Task: estimate the r2SCAN result for Sc2IrO5 (scandium iridium oxide) in P2/m (ISPIN = 1).
Answer: energy of formation -2.69 eV per atom

Task: estimate the HSEsol result for LiBaInP2 in I-4m2.
Answer: energy of formation -0.88 eV per atom